{"compound": "Pd4SnSb3", "space_group": "Imm2", "method": "r2SCAN", "states at Fermi level with spin-orbit coupling [per eV per atom]": 0.37}
{"compound": "Ca2IrGa2", "space_group": "C2/m", "method": "r2SCAN", "states at Fermi level with spin-orbit coupling [per eV per atom]": 0.45}
{"compound": "PbTaSe2", "space_group": "P-6m2", "method": "r2SCAN", "states at Fermi level with spin-orbit coupling [per eV per atom]": 0.43}
{"compound": "KPb2Cl6", "space_group": "P42/mnm", "method": "r2SCAN+rVV10", "states at Fermi level with spin-orbit coupling [per eV per atom]": 0.28}